First-principles data

* ordered In0.5Al0.25Ga0.25As0.5Sb0.5 (space group Pm), under biaxial strain of +3% in the (001) plane: r2SCAN meta-GGA longest In–X distance (X = first-shell neighbor) 2.830 Å, lattice strain perpendicular to the (001) planes -1.607 %